Simulation summary

The (100) surface of NbCoSi [F-43m] (no spin) was studied in r2SCAN, where its surface energy equals 2.98 J/m2.
Ag2Mg3Cd2I12 [P2/m] was studied in HSE06, where its formation energy equals -0.87 eV/atom.
ThNiBN [P4/nmm] was studied in r²SCAN+rVV10, where its computed band gap equals 0.00 eV.
Pb15RhS32 [P1] was studied in HSE06, where its formation energy equals -0.31 eV/atom.
Within the study of doping limits (r²SCAN, against HSE06's band edges), BiNb2SbO8 [P2_1] is found to have a p-type doping limit above the valence-band top of 1.39 eV.
ReGaSi [Fdd2] was studied in r²SCAN+rVV10, where its computed least direct gap equals 0.71 eV.
CaAl2SiO6 [P2_1/c] was studied in r²SCAN+U ΔSCF, scaled to measurement, where its estimated energy of Ce³⁺'s lowest 4f-5d absorption equals 3.65 eV.
Within r²SCAN+rVV10, TlZr4Te5 [P6_3/mmc] is found to have a net magnetic moment of 0.00 μB/atom.
Within HSE06, CaRuO4 [Pbcn] is found to have a computed band gap of 2.12 eV.
ZnMo3S4 [P1] was studied in r2SCAN, where its volume equals 17.8 Å³/atom.
Within r2SCAN, Pt4Bi3Sb5 [P1] is found to have a density of 11.61 g/cm³, an energy above competing phases of 15 meV/atom, a cohesive energy of 3.94 eV/atom and a states at Fermi level of 0.15 per eV per atom.
Rh2AlB2 [Cmmm] was studied in r2SCAN, where its volume equals 10.6 Å³/atom.